Simulation summary

DFT (LDA) run on MgAs2O6 (space group P-31m), -0.8% uniaxial strain along [11-20] finished: energy relative to the unstrained cell = 0.576 meV/atom, uniaxial stress, positive in tension = -2.308 GPa